DFT results

compound  space group  system  theory  remark  result
Si<sub>2</sub>Te  Cmcm  mobile electrons  HSE06+SOC  -  thermoelectric power at 900 K and a carrier density of 1e+18 cm⁻³ -24 μV/K; thermoelectric power at 900 K and a carrier density of 1e+19 cm⁻³ -42 μV/K; thermoelectric power at 900 K and a carrier density of 1e+20 cm⁻³ -147 μV/K; thermoelectric power at 900 K and a carrier density of 1e+21 cm⁻³ -113 μV/K
MgPTe<sub>3</sub>  C2/m  mobile electrons  HSE06+SOC  -  thermoelectric power at 900 K and a carrier density of 1e+18 cm⁻³ -654 μV/K; thermoelectric power at 900 K and a carrier density of 1e+19 cm⁻³ -457 μV/K; thermoelectric power at 900 K and a carrier density of 1e+20 cm⁻³ -265 μV/K; thermoelectric power at 900 K and a carrier density of 1e+21 cm⁻³ -103 μV/K
TlAgI<sub>2</sub>  I4/mcm  mobile electrons  r2SCAN+SOC  -  thermoelectric power at 900 K and a carrier density of 1e+18 cm⁻³ -562 μV/K; thermoelectric power at 900 K and a carrier density of 1e+19 cm⁻³ -366 μV/K; thermoelectric power at 900 K and a carrier density of 1e+20 cm⁻³ -180 μV/K
Cs3TiF7  P4/mbm  electrons  r2SCAN+SOC  The electrons are so heavy that they may hop rather than move in bands, which the calculation assumes  thermoelectric power at 900 K and a carrier density of 1e+18 cm⁻³ -868 μV/K; thermoelectric power at 900 K and a carrier density of 1e+19 cm⁻³ -669 μV/K; thermoelectric power at 900 K and a carrier density of 1e+20 cm⁻³ -471 μV/K; thermoelectric power at 900 K and a carrier density of 1e+21 cm⁻³ -270 μV/K
HoN  Fm-3m  holes  HSE06  -  thermoelectric power at 900 K and a carrier density of 1e+18 cm⁻³ 431 μV/K; thermoelectric power at 900 K and a carrier density of 1e+19 cm⁻³ 462 μV/K; thermoelectric power at 900 K and a carrier density of 1e+20 cm⁻³ 273 μV/K; thermoelectric power at 900 K and a carrier density of 1e+21 cm⁻³ 126 μV/K
CsBa<sub>2</sub>Nb<sub>3</sub>O<sub>10</sub>  P4/mmm  mobile electrons  HSE06+SOC  -  thermoelectric power at 900 K and a carrier density of 1e+18 cm⁻³ -525 μV/K; thermoelectric power at 900 K and a carrier density of 1e+19 cm⁻³ -326 μV/K; thermoelectric power at 900 K and a carrier density of 1e+20 cm⁻³ -132 μV/K
barium tetraphosphate  P-1  mobile electrons  HSE06+SOC  -  thermoelectric power at 900 K and a carrier density of 1e+18 cm⁻³ -546 μV/K; thermoelectric power at 900 K and a carrier density of 1e+19 cm⁻³ -349 μV/K; thermoelectric power at 900 K and a carrier density of 1e+20 cm⁻³ -164 μV/K
cubic potassium calcium chloride  -  p-type transport  r2SCAN+SOC  -  thermoelectric power at 900 K and a carrier density of 1e+18 cm⁻³ 837 μV/K; thermoelectric power at 900 K and a carrier density of 1e+19 cm⁻³ 639 μV/K; thermoelectric power at 900 K and a carrier density of 1e+20 cm⁻³ 441 μV/K; thermoelectric power at 900 K and a carrier density of 1e+21 cm⁻³ 243 μV/K